Calculated properties

hydroxylated wurtzite ZnO(10-10), with 3.0 terminal OH, 3.0 bridging OH and 3.0 H2O per nm², band of the Zn-O stretch of OH bonded to Zn (mixed with the torsion of OH bonded to Zn; 4 modes per cell), 1.3 nm² cell / PBEsol (remark: not checked against measurements; rough, from few k-points) / total in-plane IR intensity per cell (both components added) 210 km/mol
freestanding (011)-oriented ZrO2 thin film 8 cation layers thick, cut from the ferroelectric orthorhombic Pca2_1 phase, polar c axis, OH⁻ groups added to the positive face and H⁺ ions to the negative face, 1 of each per 38 Å² surface cell / r2SCAN+rVV10 (remark: not checked against measurements) / σ_surf along the 5.27 Å cell vector (tension-positive convention) -0.13 N/m / surface stress perpendicular to the 5.27 Å cell edge (tensile positive) 3.70 N/m / shear surface stress abs(f12) (axis 1 along the 5.27 Å lattice vector) 0.07 N/m
hafnium-doped wurtzite GaN (6.25% of the cation sites) with 2.08% compensating cation vacancies, zero external stress, single Ga44Hf3N48 SQS cell, lowest-lying free (unconstrained) switching path found, 48-f.u. cell / LDA (remark: not checked against measurements) / polarization switching barrier 105.2 meV per formula unit
the reaction MoOCl4* + Al* → MoOCl3* + AlCl* on Mo(110) / RPBE//rev-vdW-DF2 (remark: the barrier may be too low, as DFT didn't follow the whole path; no saddle was found on the path) / maximum energy along the proposed reaction path, relative to the separately adsorbed reactants 0.16 eV
amorphous In-Ga-Zn oxide (In:Ga:Zn = 3:1:2), O atom (bonded to 2 In and 2 Zn; 3.08 Å from the defect) at an O vacancy holding one H (charge +1; as H on metal; the missing O was bonded to 1 In, 1 Ga and 2 Zn; nearest metals Zn at 2.0 Å, Zn at 2.0 Å, In at 2.5 Å, Ga at 2.9 Å and Ga at 3.2 Å) / r2SCAN (remark: not checked against measurements; a learned potential made the glass; without the cell's charged background, about 0.2 eV higher per unit of positive charge; with the core hole its sign may differ) / initial-state oxygen 1s core-electron binding energy minus its mean value in the film without defects 0.56 eV / initial-state O 1s core-level binding energy shift relative to the same atom in the defect-free structure -0.11 eV
RuCp2 adsorbed on Si(110), with one H on each top Si atom, intact molecule, surface coverage 0.80 nm^-2 / ωB97M-V//r2SCAN+rVV10 (remark: not checked against measurements) / adsorption energy, negative when adsorption is favourable -0.49 eV
Fe in Im-3m, cleavage on the (110) plane, cut between atomic planes 1.97 Å apart / PBEsol / bonds cut per unit area of the cleavage plane 72.8 per nm² / P-wave modulus perpendicular to the plane 386 GPa
gaseous GeCl(NMe2), name: chloro(dimethylamido)germanium / ωB97M-V//ωB97X-D3(BJ) / ground-state multiplicity 1
Co substituting for Si at the asymmetric 61.9° grain boundary (1 -5 5)/(-7 -1 1) (Σ17) in fluorite CoSi2, antisites at 7.93 at./nm² in the lowest-energy distribution found / LAK + Landauer transport (remark: the same calculation in r2SCAN missed its lab check on pure metals' clean boundaries; a lower structure may exist; without spin, though a magnetic state lies lower; may not be converged) / AR 3.52 fΩ m² / R̄ (incident from (1 -5 5) grain) 73.7 % / R̄ (incident from (-7 -1 1) grain) 73.4 % / area-normalised Landauer conductance, G/A 0.2090 ×10¹⁵ S/m²
Ga2O3 with an amorphous structure, Ga atom (with a share of the trapped electrons; neighbours O at 1.88, 1.94 and 1.95 Å; nearest metal Ga at 2.43 Å; 3.97 Å from the defect) at interstitial H (charge -1; as a hydroxyl; nearest metals Ga at 2.4 Å, Ga at 2.4 Å, Ga at 2.5 Å, Ga at 2.8 Å and Ga at 3.2 Å) / LAK on r2SCAN geometries (remark: such values missed their lab check; a learned potential made the glass; metals trap two of the electrons, and in HSE06 such forms are almost never as stable as charge +1; includes a lasting rearrangement of the glass) / ⁷¹Ga C_Q -28.3 MHz / EFG asymmetry parameter η 0.51
amorphous InGaZnO4 (cooled at 270 K/ps), O atom (bonded to 1 In, 2 Ga and 1 Zn; 2.51 Å from the defect) at an O vacancy holding two H (charge 0; as two H on metals; the missing O was bonded to 2 In and 2 Zn; nearest metals Zn at 1.8 Å, Zn at 2.0 Å, In at 2.2 Å, Ga at 3.4 Å and Ga at 3.5 Å) / HSE06 on r2SCAN geometries (remark: such values missed their lab check; a learned potential made the glass; includes a lasting rearrangement of the glass) / C_Q (e²qQ/h) of ¹⁷O 2.37 MHz
shorted FeCAP made of (001)-oriented Pca21 Hf0.5Zr0.5O2 and Ir(110) electrodes, 8 cation planes thick, ordered alloy, fcc Ir strained to fit the film, abrupt single-domain model, polarization counted from cubic fluorite, polarized from bottom to top, with one O vacancy in the outermost layer at the top interface, one per 79 Å², neutral cell, planes counted from the interface that the polarization points away from / r2SCAN+rVV10 (remark: not checked against measurements) / defect-induced band shift in cation layer 7 with respect to the Fermi level -0.09 eV / defect-induced band shift in cation layer 8 with respect to the Fermi level -0.01 eV
2-atom Ta cluster on bare θ-TaN(0001), ending in Ta, putative global minimum, unreacted with the surface / r2SCAN+rVV10 (remark: this method missed its lab check; the program warned about an electronic state; the slab's magnetism may be an artefact) / −E_form per atom of the adsorbed cluster, relative to isolated adatoms (positive = stable) 0.33 eV / E_detach (one atom to an isolated adatom) 0.65 eV / formation energy per atom relative to the bulk metal 0.93 eV / average energy per atom needed to remove all atoms of the cluster from the surface to vacuum as free atoms 7.38 eV
amorphous oxide with a metal composition of In:Ga:Zn = 1:4:1, O atom (bonded to 1 In and 2 Ga; 3.94 Å from the defect) at an O vacancy (charge +2; the missing O was bonded to 2 In and 1 Ga; nearest metals Ga at 2.2 Å, In at 2.5 Å, In at 2.6 Å, Ga at 3.1 Å and In at 3.4 Å) / r2SCAN (remark: such values missed their lab check; a learned potential made the glass) / C_Q (e²qQ/h) of ¹⁷O 5.11 MHz / EFG asymmetry parameter η 0.04
pyridine adsorbed on TiN(111), with a full layer of NH in the places of the next N, coverage 1.08 per nm², intact / RPA@PBEsol//r2SCAN+rVV10 (remark: not checked against measurements; an idealized termination) / adsorption energy, negative when adsorption is favourable -0.35 eV
electron-impact ion-pair formation from gas-phase SnF2(OH) yielding SnF2⁺ and OH⁻ / PBE0-D3(BJ)//ωB97X-D3(BJ) (remark: not checked against measurements) / 0 K thermochemical threshold energy 10.96 eV
O-O dimer formed by self-trapped holes (peroxide, defect charge +2) in an amorphous oxide with cation ratio In:Ga:Zn = 1:3:6 / DD-PBE0 (remark: a learned potential made the glass; not checked against measurements, and a related check on crystals missed) / standard deviation of the (+2/0) charge transition level across sites at the top of the valence band 0.24 eV / std. dev. over VBM sites of the (+2/0) CTL above the VBM 0.28 eV
clean Co(0001), ordered monolayer of the thiol C12H23F3S (R-SH → RS* + ½ H2, R = 12,12,12-trifluorododecyl), molecular coverage 3.81 nm⁻², 1 per periodic cell / rev-vdW-DF2 (remark: this kind of calculation missed its lab check; such changes were mostly too negative) / change in work function after coating (Δφ) -1.06 eV
Al(iPr2AMD)(C2H5)2 adsorbed on NiAl(110) with mixed Al–Ni termination, iPr-amd: N,N'-diisopropylacetamidinate / optB88-vdW//rev-vdW-DF2 (remark: the same calculation in rev-vdW-DF2 missed its lab check) / surface binding energy of the adsorbate, Eb (negative if bound) -1.15 eV / E_f (vs. Al(s), CH4(g), NH3(g), H2(g)) 6.71 eV
gas-phase reaction ZnCl(OtBu) → ZnCl + OtBu / PBE0-D3(BJ) / Zn-O bond distance to the departing ligand in the reactant complex 1.757 angstrom / total WMBO to the leaving ligand 0.48 / inverse compliance constant of the breaking bond 356 N/m / QTAIM charge of the leaving ligand in the reactant -0.59 e / vertical electronic dissociation energy (unrelaxed fragments) 349 kJ mol⁻¹
gas-phase dissociation SiF3(NHtBu)⁺ → SiF2(NHtBu) + F⁺ / ωB97M-V//ωB97X-D3(BJ) (remark: not checked against measurements) / dissociation energy (T = 0 K) 15.28 eV
bare W(110), reaction Ta(NMe2)5 → Ta(NMe2)4* + NMe2* (Ta(NMe2)5 = pentakis(dimethylamido)tantalum), 1.13 nm² cell / RPBE//r2SCAN+rVV10 (remark: r2SCAN+rVV10 missed its lab check on barriers; the adsorbed molecule has a nearly broken bond) / activation barrier from the adsorbed state -0.05 eV
cubic diamond (C), substitutional F impurity, defect conc. 1E20/cm3, q = -1, 2 unpaired e⁻, excl. free-carrier scattering / r2SCAN + T-matrix and Boltzmann transport (remark: this method missed its lab check on dopants that give free carriers; leaves out scattering by the defect's spin or reorientation) / LTC at 300 K with a 20 nm boundary MFP 61.5 W m⁻¹ K⁻¹ / LTC at 300 K with a 100 nm boundary MFP 159 W m⁻¹ K⁻¹ / LTC at 300 K with a 1000 nm boundary MFP 300 W m⁻¹ K⁻¹
gaseous WF5(NHMe2), name: (dimethylamine)pentafluorotungsten / ωB97M-V//ωB97X-D3(BJ) (remark: not checked against measurements) / electron affinity E(optimized neutral) − E(optimized anion) 1.72 eV
gaseous TaO2I, name: iododioxotantalum / ωB97M-V without VV10//ωB97X-D3(BJ) / dipole moment 4.87 D
the gas-phase ion-pair formation e⁻ + RhOF2 → RhF2⁺ + O⁻ + e⁻ / PBE0-D3(BJ)//ωB97X-D3(BJ) (remark: not checked against measurements) / 0 K thermochemical threshold energy 12.34 eV
Si2N2O in Cmc21, N on O's site, charge 0, spin 1/2, about Cs symmetry, nucleus: Si with 1 O at 1.62 Å and 3 N at 1.72 to 1.73 Å, 3.14 Å from the atom with the most spin, mean of 2 alike / HSE06 (remark: the isotropic part lacks core polarization) / weakest principal silicon-29 hyperfine coupling 0.31 MHz / intermediate-magnitude principal value of the ²⁹Si hyperfine tensor 1.47 MHz / largest-magnitude principal value of the ²⁹Si hyperfine tensor 1.66 MHz
Al in Fm-3m, interstitial F, P_F2 = 1 bar, solid solution only, compounds not considered / r2SCAN (remark: not checked against measurements; beyond the dilute limit, so only a formal value) / common logarithm of the equilibrium F-to-host atom ratio in solid solution at 100 °C 25.3 / common logarithm of the equilibrium F-to-host atom ratio in solid solution at 400 °C 12.4 / common logarithm of the equilibrium F-to-host atom ratio in solid solution at 800 °C 6.6
formation of CHCHCHC* and adsorbed atomic carbon from CCHCHCHC* on Ru/Si-terminated RuSi(110) (structure type CsCl) / harmonic transition-state theory on r2SCAN+rVV10//rev-vdW-DF2 (remark: the same calculation in rev-vdW-DF2 missed its lab check on barriers) / 200 °C forward rate constant, log10(k/s⁻¹) -5.1 / 300 °C forward rate constant, log10(k/s⁻¹) -2.0 / 400 °C forward rate constant, log10(k/s⁻¹) 0.2 / log10 of the backward rate constant in site⁻¹ s⁻¹ at 300 °C and unit coverages 3.1
amorphous-phase SiO2, reaction Si-O + HCl → Si-Cl + H-O of one molecule with one Si-O bond, for cleavage of one 1.62 Å bond selected for a low transition-state energy, where the attacked Si has 4 O neighbors and the departing O has 2 Si neighbors, with an Si–O–Si angle of 128° / rev-vdW-DF2 on r2SCAN+rVV10 geometries (remark: the same calculation in r2SCAN+rVV10 missed its lab check on reaction energies; a learned potential made the glass) / reaction energy relative to the gas-phase molecule and the pristine glass (negative = exothermic) 0.52 eV
thermal Ir ALD on Ir(111) with (EtCp)Ir(COD) as the precursor and N2O as the co-reactant, doses: 10 Pa for 2 s then 100 Pa for 10 s, with 5 s purges, cod: 1,5-cyclooctadiene / a mean-field microkinetic model on optB88-vdW//rev-vdW-DF2 (worse than guessing on published processes) (remark: this model missed its lab check; the model has no sink for the precursor's carbon, so any that stays limits growth; no sign that the precursor is stable; near this end, the outcome rests on a by-product's vapour pressure, which is very unsure; near this end, etching may be this functional's error) / maximum ALD window temperature in a 50–400 °C scan 375 °C
CH2OH* ⟶ HCHO* + H* at the Si-terminated (011) facet of RhSi (MnP structure type, lattice constants b < a < c) / harmonic transition-state theory on r2SCAN+rVV10//rev-vdW-DF2 (remark: the same calculation in rev-vdW-DF2 missed its lab check on barriers) / 200 °C forward rate constant, log10(k/s⁻¹) 5.6 / 300 °C forward rate constant, log10(k/s⁻¹) 6.7 / 400 °C forward rate constant, log10(k/s⁻¹) 7.4 / log10 of the backward rate constant in site⁻¹ s⁻¹ at 300 °C and unit coverages 2.2